Calculated properties

Q: What does a photodiode's simulation (drift-diffusion, with G0W0's gap, HSE06's carriers and r²SCAN+rVV10's spectrum) give for KIrS$_{2}$ (R$\bar{3}$m) (wavelength: 850, thickness: 1000, diameter: 20, bias: 1, gap: G0W0, bands: hse06)?
A: The photodiode quantum efficiency (QE) at 850 nm is 0.00 % and the η × f$_{3dB}$ is 0.00 GHz.

Q: What does r²SCAN+DMFT at 600 K with no U on the anions and a fixed double counting, paramagnetic, from the conductivity under 0.5 eV give for CuVO(SeO$_{3}$)$_{2}$ (P2$_{1}$/c) (double counting: fixed, bands: r2scan, kelvin: 600, wavelength: 633) (remark: as a metal, which may be false)?
A: The plasma energy from the DMFT conductivity integrated up to 0.5 eV is 0.96 eV.

Q: What does optB86b-vdW give for Ta$_{3}$Mo$_{5}$ (Immm)?
A: The magnetic moment is 0.0 μ_B/atom.

Task: estimate the r²SCAN, of the electrons alone, at long wavelengths result for tetradymite (Bi2Te2S) (R-3m).
Answer: Δn 0.950 and refr. index 4.211

Task: estimate the r²SCAN+rVV10 result for LaOS (Cmce).
Answer: density 5.35 g/cm3, energy relative to the most stable decomposition products -1 meV per atom and cohesion energy 6.33 eV atom⁻¹

Task: estimate the r²SCAN0 result for Sr$_{2}$SiO$_{4}$ (Cmc2$_{1}$).
Answer: theoretical band-gap energy 6.2 eV

Task: estimate the r²SCAN result for Sc$_{5}$AsSe$_{5}$ (C2/m).
Answer: V/N 22 Å³/atom

Task: estimate the BSE on r²SCAN result for KNbWO$_{6}$ (Ima2).
Answer: oxygen K-edge XANES linear dichroic signal 1.48 Mb and E$_{CBM}$ − E$_{peak}$ for the first O K-edge XANES peak (BSE) 1.7 eV

Task: estimate the r²SCAN result for MgSnAsP (I2$_{1}$2$_{1}$2$_{1}$).
Answer: max. principal κ$_{L}$ (300 K, BTE, r2SCAN) 13.89 W/m·K and increase in κ$_{L}$ from natural abundance to isotopically pure at 300 K in r2SCAN 3.2 %

Task: estimate the r²SCAN result for NiAuBi$_{2}$ (P$\bar{3}$m1).
Answer: modulus of rigidity 26 GPa and Young's modulus E 71 GPa

Q: What does HSE06 give for Zn$_{2}$Si$_{2}$SbAs$_{3}$ (C2)?
A: The theoretical direct band gap is 1.39 eV, the density is 4.80 g/cm3 and the energy relative to the most stable decomposition products is 32 meV per atom.

Q: What does r²SCAN+rVV10 give for BaCdO$_{2}$ (Pnma)?
A: The density is 7.01 g/cm3, the energy relative to the most stable decomposition products is -21 meV per atom and the cohesion energy is 4.41 eV atom⁻¹.

Task: estimate the r²SCAN, quasi-harmonic to first order result for ZnAl2 (P-3m1).
Answer: α$_{V}$/3 at 300 K (r2SCAN) 19.97 ppm/K, average Grüneisen parameter at 300 K (r2SCAN) 2.11 and α$_{V}$ B$_{T}$ (300 K, r²SCAN) 5.24 MPa/K

Q: What does r²SCAN give for the (111) surface of Ti3Sn (Pm-3n)?
A: The surface energy γ is 1.8 J/m2.

Task: estimate the r²SCAN, for the best-conducting or the mean polarisation result for RbAu$_{4}$Zn$_{4}$ (I4/m).
Answer: energy of the lowest-lying plasmon mode for the most conducting or the mean polarization 7.36 eV

Q: What does r²SCAN+DMFT at 600 K with no U on the anions, paramagnetic give for Ti$_{11}$O$_{14}$ (C2/m)?
A: The lowest DMFT plasmon energy E$_{p}$ (most conductive polarization or polarization average) is 3.51 eV.

Task: estimate the Boltzmann equation in r²SCAN+rVV10 result for HgInAsSe (R3m).
Answer: wave-like tunneling fraction of the lattice thermal conductivity at 300 K from r2SCAN with van der Waals corrections 4.07 % and mean fractional phonon linewidth ⟨Γ/ω⟩ at T = 300 K from vdW-corrected r²SCAN 4.4 %

Q: What does r²SCAN+U, with PBEsol+U's ε∞ give for Sr2GdCu2NbO8 (I4/mcm)?
A: The top of the phonon spectrum at Γ with the LO–TO correction applied is 856 cm^-1.

Task: estimate the r²SCAN result for MgZrNi$_{4}$ (F$\bar{4}$3m).
Answer: magnetic moment 0.0 μ_B/atom

Q: What does r²SCANh give for K3V5O14 (P31m)?
A: The theoretical direct band gap is 3.35 eV, the density is 3.04 g/cm3 and the energy relative to the most stable decomposition products is -12 meV per atom.

Q: What does PBEsol give for HfZnGa (10$\bar{1}$0) (P$\bar{6}$m2)?
A: The surface energy γ is 1.7 J/m2.

Q: What does r²SCAN with the gap of HSE06, with independent particles give for beta-BiTaO$_{4}$?
A: The maximum refractive index over all polarization directions at a wavelength of 633 nm is 2.38.

Task: estimate the r²SCAN result for Li$_{2}$Sr$_{3}$Nb$_{4}$O$_{13}$ (I4/mmm).
Answer: width of the transparency window above the lowest plasmon 2.30 eV, hyperbolic bandwidth 0.36 eV, chroma √(a*² + b*²) 20, L* 23, a* -3 and color coordinate b* -20

Q: What does Boltzmann equation in the hybrid HSE06 give for K$_{2}$MnSe$_{2}$ (Ibam) (temperature: 300)?
A: The average fractional linewidth Γ/ω at T = 300 K from the HSE06 phonon BTE is 3.75 % and the off-diagonal share of the lattice thermal conductivity at 300 K in an HSE06 BTE calculation is 13.13 %.